{"formula": "Ag_Rh at the Σ5 (310)[001] STGB of CsCl-type RhAl", "case": "Γ = 1/0.84 atoms/nm²", "xc": "r2SCAN meta-GGA", "remark": "not checked against measurements", "minimum segregation energy over all sites, relative to a substitutional site in bulk RhAl (negative if bound) [eV]": -1.45}